DFT results

## As-substituted 3C-SiC (F-43m) at a doping level of 1.5×10²¹ atoms/cm³ (3.12% of Si lattice positions), neutral dopants on a regular lattice, r2SCAN cell of the dopant-free crystal, SOC off
HSE06 on r2SCAN geometries results
remark: not checked against measurements
penetration of the Fermi level into the rigid conduction band of the undoped host filled with as many electrons: 0.658 eV
rigid-band DOS at E_F of the host at the same n-type carrier concentration: 3.9e+21 per eV per cm³

## InGaZnO₄:Si (R3m, 11.1% substitution on the Zn site, [Si] = 1.4×10²¹ cm⁻³), crystal with separate Ga and Zn layers, neutral dopants in a periodic supercell, undoped r2SCAN lattice parameters, without SOC
LAK on r2SCAN geometries results
remark: not checked against measurements
height of the Fermi level above the conduction band bottom: 1.834 eV

## InGaZnO4 (R3m) with W on 25% of the In sites (3.1×10²¹ cm⁻³), crystal with Ga and Zn in separate layers, periodic array of neutral dopants, at the undoped r2SCAN lattice, no spin-orbit coupling
r²SCAN results
remark: not checked against measurements; dopant states pin the Fermi level, so the carrier count is an estimate
penetration of the Fermi level into the rigid conduction band of the undoped host filled with as many electrons: 0.913 eV
rigid-band DOS at E_F of the host at the same n-type carrier concentration: 1.3e+21 per eV per cm³

## c-Ge (Fd-3m) containing 1.4×10²¹ Te atoms per cm³ on lattice sites (3.12 at.%), periodic arrangement of neutral dopant atoms, undoped bulk r2SCAN cell dimensions, without spin-orbit coupling, E_CBM evaluated at L
TASK on r2SCAN geometries results
remark: not checked against measurements; the band is ill-defined at some k-points; the sampled k-points may miss some valleys
height of the Fermi level above the conduction band bottom: 0.581 eV